{"compound": "HfO2 (hafnium(IV) oxide)", "space_group": "Pca21", "system": "complex formed by hydrogen in an interstitial position and a substitutional titanium impurity at the hafnium site (H_i–Ti_Hf), charge -3, spin 1, about C1 symmetry, nucleus: Hf with 7 O at 2.05 to 2.22 Å, 3.46 Å from the atom with the most spin", "method": "r2SCAN on HSE06 geometries", "remark": "hardly checked against measurements for such a metal; the electron may be partly the host's own; the isotropic part lacks core polarization", "isotropic component of the ¹⁷⁷Hf hyperfine tensor [MHz]": 4.76, "¹⁷⁷Hf anisotropic hyperfine parameter b (A∥ = a + 2b) [MHz]": -0.17}
{"compound": "HfZrO4", "space_group": "Pc", "system": "C on O's site next to C on O's site, polar orthorhombic phase, Hf and Zr in alternate (001) planes, charge -1, spin 1/2, on the O site with 2 Hf and 2 Zr at a mean 2.19 Å and the O site with 2 Hf and 2 Zr at a mean 2.19 Å, about C1 symmetry, nucleus: Hf with 6 O at 2.04 to 2.42 Å and 1 C at 2.56 Å, 2.56 Å from the atom with the most spin", "method": "r2SCAN on HSE06 geometries", "remark": "hardly checked against measurements for such a metal; this charge is never the stable one; the orbital term is left out, and may be large; the isotropic part lacks core polarization", "isotropic component of the ¹⁷⁷Hf hyperfine tensor [MHz]": 44.5, "¹⁷⁷Hf anisotropic hyperfine parameter b (A∥ = a + 2b) [MHz]": 5.67}